At the SOGGA level, the (110) surface of tetragonal MgZr2Ti (P4/mmm, no. 123) (8.5 Å film) shows an average DOS within approximately ±0.2 eV of the Fermi level of 1.355 states/eV per atom.
According to optB88-vdW, the (100) surface of tetragonal YAg2GaAl (P4/nmm, no. 129) (4.1 Å film) has an average DOS within approximately ±0.2 eV of the Fermi level of 0.820 states/eV per atom.
According to GGA-PBEsol, a (100)-oriented film of SrMgAg (about 9 Å thick (on the ordered crystal's own axes)) has an average DOS within approximately ±0.2 eV of the Fermi level of 0.575 states/eV per atom.
At the r2SCAN+D3(BJ) level, the (100) surface of tetragonal Pd4Au3Al (I4/mmm, no. 139) (4.1 Å film) (remark: doubtful) shows an average DOS within approximately ±0.2 eV of the Fermi level of 0.253 states/eV per atom.
According to r²SCAN, the (110) surface of tetragonal MnRh5In4 (P4/mmm, no. 123) (8.9 Å film) has an average DOS within approximately ±0.2 eV of the Fermi level of 0.561 states/eV per atom, an electron spin polarization in an energy window around E_F of -2.92 % and a maximum site-projected spin moment of 4.209 μB.
According to vdW-DF-cx, cubic ScAu2Al (Fm-3m, no. 225) has an average DOS within approximately ±0.2 eV of the Fermi level of 0.448 states/eV per atom and a Fermi velocity averaged over the Fermi surface of 7.085 10⁵ m/s.
At the HSE level, Nb4AgSnC2 (P-6m2) shows an average DOS within approximately ±0.2 eV of the Fermi level of 0.455 states/eV per atom.
At the HSE level, the (100) surface of orthorhombic RuWO5 (Pmma, no. 51) (5.8 Å film) shows an average DOS within approximately ±0.2 eV of the Fermi level of 0.450 states/eV per atom.